Computed values

compound & space group & system & theory & remark & result \\
\hline
rhombohedral CS2 & R-3c & at 8 GPa & r²SCAN+D3(BJ) & - & theoretical band-gap energy 1.79 eV \\
trigonal InAl2NAs2 & P3m1 & -3% biaxial strain in the (0001) plane & SCAN0 & - & theoretical lowest direct bandgap 0.800 eV; strain energy Es 25.71 meV atom⁻¹; average in-plane stress (σxx + σyy)/2 (tensile > 0) -7.019 GPa \\
orthorhombic Ca4AsPF2 & Pmm2 & - & r2SCAN & - & crystal density 2.905 g/cm3; nearest-neighbor distance averaged over all atoms 2.630 Å; unit-cell edge length a 3.930 Å; unit-cell edge length b 4.305 Å; cell parameter along the c axis 10.28 Å; mean interatomic distance between phosphorus and its 7 nearest neighbouring atoms 2.956 Å \\
RuCuBi2O6 & R3 & - & r2SCAN & not the ground state; doubtful: this method may have relaxed the cell to another structure than the given one & lowest zone-centre optic mode frequency (negative when imaginary) 84.62 cm^-1 \\
trigonal ordered CdSe0.5Te0.5 & P3m1 & - & Stillinger-Weber (force field) & - & volume 30.7 Å^3/atom \\
tetragonal YPt2Li & I4/mmm & - & PET-OMAD-S (machine-learned potential) & - & incompressibility 114 GPa \\
InGaPSb & R3m & - & HSE06 & - & near-Fermi-level density of states (DOS, window half-width ≈ 0.2 eV) 0.036 states/eV per atom \\
Li2BaSiS4 & I-42m & - & PBEsol & - & ΔHf -1.44 eV per atom \\
monoclinic ScPdAu4 & C2/m & - & LDA & - & ΔHf -0.51 eV per atom \\
orthorhombic ordered YSc0.5Ga0.5N2 & Pmmm & on the lattice of Y2ScInN4 & HSE06 & without LO-TO splitting & highest Γ-point phonon frequency 619 cm^-1 \\
trigonal KNaHfF6 & P312 & - & r2SCAN & without LO-TO splitting & highest Γ-point phonon frequency 583 cm^-1 \\
B2CS & I-42d & - & LDA & - & ΔHf -0.29 eV per atom \\